First-principles data

bare W(110), bis(cyclopentadienyl)dimethylhafnium adsorbed on a full inhibitor layer of butanal (bound by butanal → C4H7O* + ½ H2; 4.0 per nm²), less one molecule per cell,, 1.48 nm² cell, gas at 10 Pa / transition-state theory on r²SCAN+rVV10 (remark: not checked against measurements; with estimated vibrations) / log10(θ) at adsorption-desorption equilibrium for the intact molecule, 250 °C, reactions ignored -5.7
methylated amorphous SiO2 (a model of SiOCH), with 2.8 Si-CH3 and 1.4 OH per nm², 3-hexyne adsorbed, 1.45 nm² cell, gas at 10 Pa / transition-state theory on rev-vdW-DF2//r²SCAN+rVV10 (remark: not checked against measurements; one patch of a glass that a learned potential made; the slab may have a lower form) / log10(θ) at adsorption-desorption equilibrium for the intact molecule, 250 °C, reactions ignored -6.3
clean (0001) facet of Ru, tetrakis(dimethylamido)hafnium adsorbed on a full inhibitor layer of diethyl sulfide (bound by Et2S → C2H5S* + C2H5*; 2.5 per nm²), A = 1.57 nm², P = 10 Pa / transition-state theory on optB88-vdW//r²SCAN+rVV10 (remark: not checked against measurements; with estimated vibrations) / log10(θ) at adsorption-desorption equilibrium for the intact molecule, 250 °C, reactions ignored -5.9
non-crystalline HfO<sub>2</sub> with 6.7 surface OH groups per square nanometer, diethyl sulfide adsorbed, A = 1.19 nm², P = 10 Pa / transition-state theory on ωB97M-V//r²SCAN+rVV10 (remark: not checked against measurements; one patch of a glass that a learned potential made) / log10(θ) at adsorption-desorption equilibrium for the intact molecule, 250 °C, reactions ignored -1.3
bare Mo(110), bis(acetylacetonato)dioxomolybdenum adsorbed, 1.54 nm² cell, gas at 10 Pa / transition-state theory on rev-vdW-DF2//r²SCAN+rVV10 (remark: this method missed its lab check on desorption; the adsorbed molecule has a nearly broken bond) / log10(θ) at adsorption-desorption equilibrium for the intact molecule, 250 °C, reactions ignored 0.0
β-Si3N4(0001) with 6.0 OH and 6.0 NH per nm², carrying the product of O-H* + Ru(EtCp)2 → O-Ru(EtCp)* + EtCpH, H2 adsorbed, A = 1.50 nm², P = 10 Pa / transition-state theory on HSE06-D3(BJ)//r²SCAN+rVV10 (remark: not checked against measurements; includes a rearrangement of the surface; the slab has a lower form) / log10(θ) at adsorption-desorption equilibrium for the intact molecule, 250 °C, reactions ignored -6.3
clean (111) facet of Cu, bis(cyclopentadienyl)cobalt adsorbed, A = 0.88 nm², P = 10 Pa / transition-state theory on r²SCAN+rVV10 / log10(θ) at adsorption-desorption equilibrium for the intact molecule, 250 °C, reactions ignored -3.0
non-crystalline Ta<sub>2</sub>O<sub>5</sub> with 4.7 surface OH groups per square nanometer, MoCl5 adsorbed on a full inhibitor layer of butylphosphonic acid (bound by BuPO3H2 + OH* → PC4H10O3* + H2O; 4.7 per nm²), A = 1.27 nm², P = 10 Pa / transition-state theory on r²SCAN+rVV10 (remark: not checked against measurements; one patch of a glass that a learned potential made; the slab has a lower form; with estimated vibrations) / log10(θ) at adsorption-desorption equilibrium for the intact molecule, 400 °C, reactions ignored -8.9